Computed values

When NiSi (Pmmn) is calculated with r²SCAN, the density of states within about 0.2 eV of the Fermi level is 0.255 states/eV per atom and the mean Fermi velocity is 6.174 10⁵ m/s. We ran GFN1-xTB (tight binding) on NbMoS3Se (P3m1) (remark: without LO-TO splitting) and found that its highest zone-center phonon frequency is 390 cm⁻¹. When CoAgAl (F-43m) is calculated with EAM (force field) (remark: not the ground state), the elastic constant C11 is 93.22 GPa, the elastic constant C12 is 99.20 GPa and the elastic constant C44 is -31.94 GPa. We ran GGA-PBEsol on Pb6S5Se (C2/m) (biaxially strained by -3% in the (100) plane) and found that its energy relative to the unstrained cell is 17.46 meV/atom and its mean in-plane stress, positive in tension is -3.687 GPa. We ran GGA-PBE on Ba2BiTaO6 (P4/mmm) (pressurized to 3 GPa) and found that its change in volume is -2.578 %. We ran PBE+D3(BJ) on SiO2 (I41/amd) (remark: doubtful: it includes the strain energy of another functional's geometry) and found that its formation energy is -2.66 eV per atom. When SiO2 (alpha, P3121) is measured, the formation enthalpy is -910.94 kJ/mol, or -3.1471 eV/atom (298 K). When FeCoPdIr (Pmmm) is calculated with GGA-PBE, the net magnetic moment is 1.31 μB per atom. We ran CHGNet 0.3.0 (machine-learned potential) on CuGaS2 (P4/mmm) (uniaxially strained by +3% along [001]) and found that its lowest optical phonon at the zone centre (negative if imaginary) is -215.4 cm⁻¹. When HfCr2N3 (I4/mmm) is calculated with WC (remark: doubtful: it includes the strain energy of another functional's geometry), the formation energy is -0.93 eV per atom. When ordered Sn0.5Ge0.5Te (C2/m) (biaxially strained by +0.75% in the (100) plane) is calculated with PET-MAD-S 1.6 (machine-learned potential), the energy relative to the unstrained cell is 0.558 meV/atom and the mean in-plane stress, positive in tension is 0.391 GPa. When Ta4C5 (I4/m) (+2% biaxial strain in the (001) plane) is calculated with SevenNet-l3i5 (machine-learned potential), the volume is 12.6 Å³ per atom. We ran rigid-ion Morse (force field) on Sc2GeSiO7 (Cm) and found that its volume is 12.1 Å³ per atom.